Calculated properties

Task: estimate the r2SCAN meta-GGA result for Al(TeO3)F in P21/c (at 300 K).
Answer: 50% quantile of the κ_L-weighted phonon frequency distribution 64 cm-1 and 90% quantile of the κ_L-weighted phonon frequency distribution 224 cm-1

Q: What does r²SCAN and HSE06 give for orthorhombic CaFeOSe in Cmc2_1, orthorhombic?
A: The elastic stiffness constant C44 is 23.6 GPa, the elastic stiffness constant C55 is 27.0 GPa and the elastic stiffness constant C66 is 43.1 GPa.